At the r²SCAN+rVV10 on rev-vdW-DF2 geometries level, an ordered monolayer of the carboxylic acid C19H38O2 (R-COOH → RCOO* + ½ H2, R = octadecyl) on pristine Al(111) (4.84 molecules per nm², 1 per cell) (remark: this kind of calculation missed its lab check; such changes were mostly too negative; a thicker slab binds a little more weakly) shows an overlayer-induced change in work function ΔW of -2.07 eV.
According to r²SCAN+rVV10 on rev-vdW-DF2 geometries, an ordered monolayer of the carboxylic acid C8H8O2 (R-COOH → RCOO* + ½ H2, R = benzyl) on pristine Ir(111) (5.24 molecules per nm², 2 per cell) (remark: this kind of calculation missed its lab check; such changes were mostly too negative) has an overlayer-induced change in work function ΔW of -2.10 eV.
According to optB88-vdW on rev-vdW-DF2 geometries, an ordered monolayer of the alcohol C8H18O (R-OH → RO* + H*, R = octyl, H* on a surface anion) on clean rutile TiO2 (110) surface (2.61 molecules per nm², 1 per cell) (remark: this kind of calculation missed its lab check; sensitive to the slab's thickness; such changes were mostly too negative) has a work function change upon coating (vacuum level shift, no band bending) of -1.34 eV.
At the optB88-vdW on rev-vdW-DF2 geometries level, an ordered monolayer of the carboxylic acid C12H24O2 (R-COOH → RCOO* + ½ H2, R = undecyl) on clean (110) facet of NiAl (3.46 molecules per nm², 2 per cell) (remark: this kind of calculation missed its lab check; such changes were mostly too negative; noisy by about 0.05 eV) shows an overlayer-induced change in work function ΔW of -1.57 eV.
At the optB88-vdW on rev-vdW-DF2 geometries level, an ordered monolayer of the phosphonic acid C8H19O3P (R-PO(OH)2 → RPO3H* + H*, R = octyl, H* on a surface anion) on clean (10-10) facet of GaN (2.43 molecules per nm², 2 per cell) (remark: this kind of calculation missed its lab check; such changes were mostly too negative; protons moved, so the layer isn't quite the equation's product) shows a work function change upon coating (vacuum level shift, no band bending) of 0.74 eV.
At the optB88-vdW on rev-vdW-DF2 geometries level, an ordered monolayer of the alcohol C12H26O (R-OH → RO* + H*, R = dodecyl, H* on a surface anion) on clean (10-10) facet of AlN (4.32 molecules per nm², 2 per cell) (remark: this kind of calculation missed its lab check; such changes were mostly too negative) shows a work function change upon coating (vacuum level shift, no band bending) of -0.18 eV.